Calculated properties

InGa2Zn (space group Pmmm) by PBEsol → lowest zone-centre optic mode frequency (negative when imaginary) 21.65 cm^-1
MoTaW4 (space group Cmmm, No. 65) by PET-OMAD-S (machine-learned potential) → V/N 15.9 Å^3/atom
AgHg2AlSe3S (space group Cm, No. 8) by PET-OMat-S+D3(BJ) (machine-learned potential) → V/N 25.8 Å^3/atom
RbCaSbI6 (space group P312) by PBEsol → elastic constant C33 6.26 GPa, elastic constant C44 4.07 GPa, polycrystalline Poisson's ratio ν (Hill average) 0.334, aggregate compressional wave velocity VP 1.771 km/s, polycrystalline transverse sound velocity 0.884 km/s, Debye temperature from elastic constants 81.97 K
Au2BrI (space group P4_2cm, No. 101) by LDA (remark: doubtful: it includes the strain energy of another functional's geometry) → formation energy per atom -0.22 eV per atom
Hf2SnSb3 (space group P-4m2, No. 115) by PET-OMat-S (machine-learned potential) → lowest zone-centre optic mode frequency (negative when imaginary) 65.92 cm^-1
MgGeP2 (space group I-42d) by PBEsol (remark: doubtful) → orientationally averaged electronic relative permittivity εr,∞ 9.728, static refractive index n(0) averaged over directions 3.119
HfSnSe2Te2 (space group P-3m1, No. 164), under uniaxial strain of -3.6% in the [0001] direction by OFR2 → density of states within about 0.2 eV of the Fermi energy 0.153 states/eV per atom
CaCo2As2 (space group P-3m1, No. 164) by PBEsol → lowest zone-centre optic mode frequency (negative when imaginary) 102.1 cm^-1
Ca2SnTe3 (space group Immm), +2% uniaxial strain along [010], other dimensions held by LDA → E_strain 4.236 meV per atom, tension-positive uniaxial stress 2.117 GPa
BaMgGa3 (space group I-4m2, No. 119) by MACE-MPA-0 (machine-learned potential) → K0 40 GPa
W2RuPt (space group I4/mmm, No. 139) by PBEsol → formation energy per atom -0.18 eV per atom
La2Cu2GeSn (space group P-6m2, No. 187) by PET-OMAD-S (machine-learned potential) → formation energy per atom -0.63 eV per atom
ZrSn2S3Se3 (space group P3m1), -0.5% biaxial strain in the (0001) plane by LDA → V/N 23.0 Å^3/atom
VZn (space group P2_1/m, No. 11) by PBEsol (remark: doubtful) → average Fermi velocity 2.218 10⁵ m/s
BeOsSn (space group I4mm, No. 107) by RPA@r²SCAN → formation energy per atom 0.00 eV per atom
MgPtPd2 (space group P4/mmm), +1% biaxial strain in the (001) plane by HSE06 → V/N 15.3 Å^3/atom
Li2HgSiSe4 (space group I-42m, No. 121) by rev-vdW-DF2 → effective mass of electrons 0.16 m_e
β-GaN, (110) biaxial strain, ε = -1.2% by Stillinger-Weber (force field) → E_strain 4.075 meV per atom, average in-plane stress (tensile positive) -4.680 GPa
SrCaCdAsSb (space group Cmc2_1, No. 36), under uniaxial strain of -2% in the [100] direction by HSE06 (remark: without LO-TO splitting) → maximum zone-center phonon frequency (no LO-TO splitting) 217 cm^-1
MgCdHg2Se4 (space group I-42m, No. 121), +1.6% [100] uniaxial strain, lateral dimensions fixed by evGW0@r²SCAN → calculated direct band gap 0.924 eV
SiSn (space group P3m1, No. 156) by OFR2 → density of states within about 0.2 eV of the Fermi energy 0.188 states/eV per atom
Ba3SrAg4P2As2 (space group Cm, No. 8) by r2SCAN → mean interatomic distance between strontium and its 12 nearest neighbouring atoms 3.382 Å, mean interatomic distance between barium and its 12 nearest neighbouring atoms 3.444 Å
KNa2Au3SbP (space group R3m, No. 160), (0001) biaxial strain, ε = +1.6% by HSE06 → V/N 25.9 Å^3/atom